Simulation summary

When the (112) surface of monoclinic Ta6Nb5 (C2/m) is calculated with r2SCAN+rVV10, the E_vac − EF is 4.81 eV.

When the (411) surface of Zr5Si3 (I4/mcm) is calculated with DFT-r2SCAN, the E_vac − EF is 3.69 eV.

We ran DFT-r2SCAN on the (331) surface of Fe2VSi (Fm-3m) and found that its E_vac − EF is 4.08 eV.

We ran DFT-r2SCAN on the (01-12) surface of trigonal Fe3Co4Ge2 (P-3m1) and found that its E_vac − EF is 4.35 eV.

We ran DFT-r2SCAN on the (001) surface of tetragonal Re3Ni4 (I4/mmm) (spin polarization neglected) and found that its E_vac − EF is 4.39 eV.

When the (112) surface of orthorhombic CaNiIn4 (Cmcm) (spin polarization neglected) is calculated with DFT-r2SCAN, the E_vac − EF is 3.92 eV.

When the (001) surface of orthorhombic Ti2NbSn (Cmcm) is calculated with DFT-r2SCAN, the E_vac − EF is 4.33 eV.

We ran DFT-r2SCAN on the (10-1) surface of MgAg3Sn (P21/m) and found that its E_vac − EF is 4.18 eV.